Simulation summary

At the r2SCAN+rVV10 level, tetragonal P42/nmc ZrO2 with Be substituting 3.12% of the cation sites and charge-compensating vacancies on 1.56% of the O sites (clamped to the polar phase's (111) plane at +2% biaxial strain, in its own lowest orientation, one quasi-random Zr31BeO63 cell) (remark: the tetragonal cell is distorted, and is tetragonal only on average) shows a mean Bader net atomic charge on beryllium of 1.76 e.